First-principles data

Q: What does PET-OMat-S (machine-learned potential) give for IrCo2Ni (P21/m)?
A: The frequency of the lowest Γ-point optical mode (negative values denote imaginary frequencies) is 93.72 cm^-1.

Q: What does DFT-LDA give for trigonal CaI6Pb2 (P3m1, No. 156)?
A: The calculated minimum direct band gap is 2.071 eV.